Simulation summary

Task: estimate the DFT-HSE06 result for a (11-20)-oriented surface of Ti2Mo3 (R-3m, #166) (13.2 Å thin film).
Answer: electron work function 4.73 eV

Task: estimate the DFT (LDA) result for a (100)-oriented surface of ScPtIn2 (I4/mmm, #139) (9.0 Å thin film).
Answer: electron work function 4.05 eV

Q: What does DFT-PBEsol give for a (10-10)-oriented surface of In3Se (R-3m, #166) (4.5 Å thin film) (remark: doubtful)?
A: The electron work function is 4.25 eV.

Q: What does optPBE-vdW give for the (11-20) surface of YNi4GaAl2 (R-3m) (4.0 Å film)?
A: The electron work function is 4.42 eV.

Task: estimate the DFT-r2SCAN result for Ta at the W position (Ta_W) (next to 6 Se) in a sheet of W2Mo3S2Se8 (x_Ta = 25%).
Answer: electron work function 5.54 eV

Task: estimate the DFT-PBEsol result for a (100)-oriented surface of La2Au2Ga (P4/mbm, #127) (3.9 Å thin film).
Answer: electron work function 3.39 eV

Task: estimate the DFT-HSE06 result for a (001)-oriented surface of Hf2TiC2 (C2/m, #12) (11.7 Å thin film).
Answer: electron work function 2.68 eV

Q: What does DFT-HSE06 give for a neutral missing S atom (V_S) (next to 1 Hf and 2 Sn) in a sheet of HfSn2S3Se3 (27-atom simulation cell) (remark: doubtful)?
A: The electron work function is 5.03 eV.

Task: estimate the DFT-PBEsol result for a (110)-oriented surface of MgIrCoAl (F-43m, #216) (4.2 Å thin film).
Answer: electron work function 3.84 eV

Task: estimate the vdW-DF result for a sheet of TiMnSe4 (C2/m) (2 layers).
Answer: electron work function 5.45 eV

Q: What does DFT-HSE06 give for the (100) surface of VRh4Pt4 (I4/mmm) (8.1 Å film)?
A: The electron work function is 4.44 eV.

Task: estimate the DFT-r2SCAN result for a (11-20) slab of LaAg2Zn (with a thickness of about 11 Å, orientation given in the ordered crystal's own axes).
Answer: electron work function 3.59 eV